Computed values

## MgCoO2 (P2_1/m)
r2SCAN+U+rVV10 results
largest atomic moment: 2.60 μB
magnetisation: 0.00 T
lead of parallel spins over the best other order: -26 meV per magnetic atom